According to PET-MAD-S 1.6+D3(BJ) (machine-learned potential), In5AlAs6 [P3m1] (-2.25% (0001) biaxial strain) has a total energy per atom referenced to zero strain of 10.90 meV atom⁻¹ and an average in-plane normal stress (+ tensile, − compressive) of -2.944 GPa.

At the PET-MAD-S 1.6 (machine-learned potential) level, Cu2ZnSnS4 [I-4] (+3.38% shear strain between [100] and [001]) shows a total energy per atom referenced to zero strain of 2.995 meV atom⁻¹ and a shear stress τ of 1.432 GPa.

According to MACE-MPA-0 (machine-learned potential), SrCaAl2O6 [P4/mmm] (-0.75% uniaxial strain along [001]) has a total energy per atom referenced to zero strain of 0.325 meV atom⁻¹ and a longitudinal stress in uniaxial tension (+) or compression (−) of -1.270 GPa.

According to PBE, BaSrHf2O6 [Pmm2] (uniaxial [001] strain of +2.4%) has a total energy per atom referenced to zero strain of 5.197 meV atom⁻¹ and a longitudinal stress in uniaxial tension (+) or compression (−) of 4.784 GPa.

According to PET-MAD-S 1.6 (machine-learned potential), Hf5Ga3 [P63/mcm] (-1.2% biaxial strain in the (0001) plane) has a total energy per atom referenced to zero strain of 5.091 meV atom⁻¹ and an average in-plane normal stress (+ tensile, − compressive) of -3.526 GPa.

At the r2SCAN level, cubic indium nitride (-4.5% (001) biaxial strain) shows a total energy per atom referenced to zero strain of 31.37 meV atom⁻¹ and an average in-plane normal stress (+ tensile, − compressive) of -7.417 GPa.

At the CHGNet 0.3.0+D3(BJ) (machine-learned potential) level, ordered Mg0.5Zn0.5Cl2 [C2/m] (+3.6% (100) biaxial strain) shows a total energy per atom referenced to zero strain of 11.58 meV atom⁻¹ and an average in-plane normal stress (+ tensile, − compressive) of 2.377 GPa.

At the PET-OMat-S (machine-learned potential) level, SRO (SrRuO3) [I4/mcm] (+1.5% (001) biaxial strain) shows a total energy per atom referenced to zero strain of 4.056 meV atom⁻¹ and an average in-plane normal stress (+ tensile, − compressive) of 3.377 GPa.

At the PET-OMat-S (machine-learned potential) level, L10 NiCu (uniaxial ε_[110] = +1%, ε⊥ = 0) shows a total energy per atom referenced to zero strain of 0.780 meV atom⁻¹ and a longitudinal stress in uniaxial tension (+) or compression (−) of 2.189 GPa.

According to PET-MAD-S 1.6+D3(BJ) (machine-learned potential), InAlO3 [R3c] (+4.5% (11-20) biaxial strain) has a total energy per atom referenced to zero strain of 40.63 meV atom⁻¹ and an average in-plane normal stress (+ tensile, − compressive) of 13.22 GPa.

At the LDA level, ordered Hf0.75Zr0.25O2 [Pmm2] (uniaxial [001] strain of +1%) shows a total energy per atom referenced to zero strain of 1.070 meV atom⁻¹ and a longitudinal stress in uniaxial tension (+) or compression (−) of 3.431 GPa.

According to PBEsol, cubic strontium titanate [Pm-3m] (uniaxial ε_[111] = +2.4%, ε⊥ = 0) has a total energy per atom referenced to zero strain of 6.731 meV atom⁻¹ and a longitudinal stress in uniaxial tension (+) or compression (−) of 7.630 GPa.